Calculated properties

compound; space group; theory; result
Zn4P6S18; C2/m; r2SCAN+rVV10; "field gradient Vzz (Zn) 3.14 ×10²¹ V/m²; field gradient's asymmetry (Zn) 0.34; quadrupole coupling size (Zn) 9.27 MHz; highest NQR line (Zn) 2.72 MHz"
SrPtSn; C2/m; r2SCAN meta-GGA; "field gradient Vzz (Sr) -5.07 ×10²¹ V/m²; field gradient's asymmetry (Sr) 0.20; quadrupole coupling size (Sr) 37.4 MHz; highest NQR line (Sr) 6.21 MHz; field gradient Vzz (Sn) 17.4 ×10²¹ V/m²; field gradient's asymmetry (Sn) 0.91"
CaBaSi2; Amm2; r2SCAN meta-GGA; "field gradient Vzz (Ba) 3.36 ×10²¹ V/m²; field gradient's asymmetry (Ba) 0.45; quadrupole coupling size (Ba) 19.2 MHz; highest NQR line (Ba) 9.91 MHz; field gradient Vzz (Ca) 2.02 ×10²¹ V/m²; field gradient's asymmetry (Ca) 0.46"
Cd4Ca; Immm; r2SCAN meta-GGA; "field gradient Vzz (Ca) 0.87 ×10²¹ V/m²; field gradient's asymmetry (Ca) 0.94; quadrupole coupling size (Ca) 0.858 MHz; highest NQR line (Ca) 0.166 MHz"
W4VO12; Fmmm; r2SCAN+U; "field gradient Vzz (V) 2.56 ×10²¹ V/m²; field gradient's asymmetry (V) 0.56; quadrupole coupling size (V) 3.22 MHz; highest NQR line (V) 0.668 MHz"
Ru6ZnP4; P-6m2; r2SCAN meta-GGA; "field gradient Vzz (Zn) 0.46 ×10²¹ V/m²; field gradient's asymmetry (Zn) 0.00; quadrupole coupling size (Zn) 1.36 MHz; highest NQR line (Zn) 0.407 MHz"
Ti3GeCN; P-3m1; r2SCAN meta-GGA; "field gradient Vzz (Ge) -20.5 ×10²¹ V/m²; field gradient's asymmetry (Ge) 0.00; quadrupole coupling size (Ge) 97.2 MHz; highest NQR line (Ge) 16.2 MHz; field gradient Vzz (C) 0.33 ×10²¹ V/m²; field gradient's asymmetry (C) 0.00"
Ru2MnV3; P4/mmm; r2SCAN meta-GGA; "field gradient Vzz (Mn) 0.08 ×10²¹ V/m²; field gradient's asymmetry (Mn) 0.00; quadrupole coupling size (Mn) 0.640 MHz; highest NQR line (Mn) 0.192 MHz; field gradient Vzz (Ru) 0.36 ×10²¹ V/m²; field gradient's asymmetry (Ru) 0.00"
Y2RuRh; P4/mmm; r2SCAN meta-GGA; "field gradient Vzz (Rh) 2.97 ×10²¹ V/m²; field gradient's asymmetry (Rh) 0.00"
AlGe; Cmc21; r2SCAN meta-GGA; "field gradient Vzz (Al) 2.32 ×10²¹ V/m²; field gradient's asymmetry (Al) 0.30; quadrupole coupling size (Al) 8.21 MHz; highest NQR line (Al) 2.42 MHz; field gradient Vzz (Ge) 17.5 ×10²¹ V/m²; field gradient's asymmetry (Ge) 0.46"
LaIr3Pd2; P6/mmm; r2SCAN meta-GGA; "field gradient Vzz (La) 6.01 ×10²¹ V/m²; field gradient's asymmetry (La) 0.00; quadrupole coupling size (La) 29.9 MHz; highest NQR line (La) 6.41 MHz; field gradient Vzz (Pd) -7.97 ×10²¹ V/m²; field gradient's asymmetry (Pd) 0.00"
CaCu3Mn3RuO12; R-3; r2SCAN+U; "field gradient Vzz (Ca) 0.75 ×10²¹ V/m²; field gradient's asymmetry (Ca) 0.00; quadrupole coupling size (Ca) 0.742 MHz; highest NQR line (Ca) 0.159 MHz; field gradient Vzz (Cu) -9.35 ×10²¹ V/m²; field gradient's asymmetry (Cu) 0.18"
CaKGeCl5; C2/c; r2SCAN+rVV10; "field gradient Vzz (K) 1.43 ×10²¹ V/m²; field gradient's asymmetry (K) 0.13; quadrupole coupling size (K) 2.08 MHz; highest NQR line (K) 1.04 MHz; field gradient Vzz (Ca) 2.26 ×10²¹ V/m²; field gradient's asymmetry (Ca) 0.49"
MgNi4B4; P42/n; r2SCAN meta-GGA; "field gradient Vzz (Mg) 2.61 ×10²¹ V/m²; field gradient's asymmetry (Mg) 0.00; quadrupole coupling size (Mg) 12.5 MHz; highest NQR line (Mg) 3.76 MHz; field gradient Vzz (Ni) -1.57 ×10²¹ V/m²; field gradient's asymmetry (Ni) 0.16"
Au3Ba6Sb; P21/m; r2SCAN meta-GGA; "field gradient Vzz (Sb) -4.67 ×10²¹ V/m²; field gradient's asymmetry (Sb) 0.36; quadrupole coupling size (Sb) 61.3 MHz; highest NQR line (Sb) 18.0 MHz"
TiBiGeO6; P-31c; r2SCAN meta-GGA; "field gradient Vzz (O) 8.48 ×10²¹ V/m²; field gradient's asymmetry (O) 0.86; quadrupole coupling size (O) 5.25 MHz; highest NQR line (O) 1.42 MHz"
CdYCsTe3; Cmcm; r2SCAN+rVV10; "field gradient Vzz (Cs) 3.10 ×10²¹ V/m²; field gradient's asymmetry (Cs) 0.23; quadrupole coupling size (Cs) 0.257 MHz; highest NQR line (Cs) 0.055 MHz; field gradient Vzz (Y) 3.69 ×10²¹ V/m²; field gradient's asymmetry (Y) 0.08"
K2Ba2US6; C2/m; r2SCAN+rVV10; "field gradient Vzz (K) -1.07 ×10²¹ V/m²; field gradient's asymmetry (K) 0.64; quadrupole coupling size (K) 1.55 MHz; highest NQR line (K) 0.828 MHz; field gradient Vzz (Ba) 7.99 ×10²¹ V/m²; field gradient's asymmetry (Ba) 0.42"
AgCu2Pd5; I4/mmm; r2SCAN meta-GGA; "field gradient Vzz (Cu) 0.58 ×10²¹ V/m²; field gradient's asymmetry (Cu) 0.96; quadrupole coupling size (Cu) 3.08 MHz; highest NQR line (Cu) 1.76 MHz; field gradient Vzz (Ag) -2.64 ×10²¹ V/m²; field gradient's asymmetry (Ag) 0.00"
In2Mg2Ca2N; I41/amd; r2SCAN meta-GGA; "field gradient Vzz (Ca) -7.75 ×10²¹ V/m²; field gradient's asymmetry (Ca) 0.08; quadrupole coupling size (Ca) 7.64 MHz; highest NQR line (Ca) 1.64 MHz; field gradient Vzz (Mg) -2.58 ×10²¹ V/m²; field gradient's asymmetry (Mg) 0.14"
AlGa3Ni4; R3; r2SCAN meta-GGA; "field gradient Vzz (Ga) -6.13 ×10²¹ V/m²; field gradient's asymmetry (Ga) 0.15; quadrupole coupling size (Ga) 25.3 MHz; highest NQR line (Ga) 12.7 MHz; field gradient Vzz (Al) -2.14 ×10²¹ V/m²; field gradient's asymmetry (Al) 0.00"
HgMgKCl5; C2/c; r2SCAN+rVV10; "field gradient Vzz (K) 1.58 ×10²¹ V/m²; field gradient's asymmetry (K) 0.85; quadrupole coupling size (K) 2.30 MHz; highest NQR line (K) 1.28 MHz; field gradient Vzz (Mg) -0.96 ×10²¹ V/m²; field gradient's asymmetry (Mg) 0.76"
Y4MgAgZn2; R-3m; r2SCAN meta-GGA; "field gradient Vzz (Mg) -0.37 ×10²¹ V/m²; field gradient's asymmetry (Mg) 0.00; quadrupole coupling size (Mg) 1.77 MHz; highest NQR line (Mg) 0.530 MHz; field gradient Vzz (Ag) 3.28 ×10²¹ V/m²; field gradient's asymmetry (Ag) 0.00"
Zn3CuCa; Cmcm; r2SCAN meta-GGA; "field gradient Vzz (Ca) -1.60 ×10²¹ V/m²; field gradient's asymmetry (Ca) 0.09; quadrupole coupling size (Ca) 1.58 MHz; highest NQR line (Ca) 0.339 MHz; field gradient Vzz (Cu) -3.27 ×10²¹ V/m²; field gradient's asymmetry (Cu) 0.37"
NbZrC2; P4/mmm; r2SCAN meta-GGA; "field gradient Vzz (Zr) 0.91 ×10²¹ V/m²; field gradient's asymmetry (Zr) 0.00; quadrupole coupling size (Zr) 3.88 MHz; highest NQR line (Zr) 1.16 MHz; field gradient Vzz (Nb) -3.39 ×10²¹ V/m²; field gradient's asymmetry (Nb) 0.00"
Zr4MgSc2; Cmmm; r2SCAN meta-GGA; "field gradient Vzz (Sc) -1.20 ×10²¹ V/m²; field gradient's asymmetry (Sc) 0.88; quadrupole coupling size (Sc) 6.37 MHz; highest NQR line (Sc) 1.25 MHz; field gradient Vzz (Mg) -1.10 ×10²¹ V/m²; field gradient's asymmetry (Mg) 0.00"
Al4Pt3RuY2; P-4m2; r2SCAN meta-GGA; "field gradient Vzz (Y) 1.54 ×10²¹ V/m²; field gradient's asymmetry (Y) 0.45; field gradient Vzz (Ru) 8.99 ×10²¹ V/m²; field gradient's asymmetry (Ru) 0.00; quadrupole coupling size (Ru) 100 MHz; highest NQR line (Ru) 30.0 MHz"
YPtZnAl2; I4mm; r2SCAN meta-GGA; "field gradient Vzz (Al) 1.72 ×10²¹ V/m²; field gradient's asymmetry (Al) 0.16; quadrupole coupling size (Al) 6.09 MHz; highest NQR line (Al) 1.82 MHz"
AgSrSb; P63/mmc; r2SCAN+rVV10; "field gradient Vzz (Sr) 0.21 ×10²¹ V/m²; field gradient's asymmetry (Sr) 0.00; quadrupole coupling size (Sr) 1.55 MHz; highest NQR line (Sr) 0.259 MHz; field gradient Vzz (Ag) 16.1 ×10²¹ V/m²; field gradient's asymmetry (Ag) 0.00"
CaScB4; P6/mmm; r2SCAN meta-GGA; "field gradient Vzz (Ca) -3.01 ×10²¹ V/m²; field gradient's asymmetry (Ca) 0.00; quadrupole coupling size (Ca) 2.97 MHz; highest NQR line (Ca) 0.637 MHz; field gradient Vzz (Sc) 1.26 ×10²¹ V/m²; field gradient's asymmetry (Sc) 0.00"
CsNaHgF6; P312; r2SCAN meta-GGA; "field gradient Vzz (Cs) -7.23 ×10²¹ V/m²; field gradient's asymmetry (Cs) 0.00; quadrupole coupling size (Cs) 0.599 MHz; highest NQR line (Cs) 0.128 MHz; field gradient Vzz (Na) 0.56 ×10²¹ V/m²; field gradient's asymmetry (Na) 0.00"
PtI2Cl2; Cmmm; r2SCAN+rVV10; "field gradient Vzz (I) -100 ×10²¹ V/m²; field gradient's asymmetry (I) 0.13; quadrupole coupling size (I) 1667 MHz; highest NQR line (I) 498 MHz; field gradient Vzz (Cl) 28.2 ×10²¹ V/m²; field gradient's asymmetry (Cl) 0.09"